Simulation summary

1. tungsten oxydichloride (C2/m, no. 12): r2SCAN+rVV10 mean distance from the W site to its 2 nearest neighbours 1.894 Å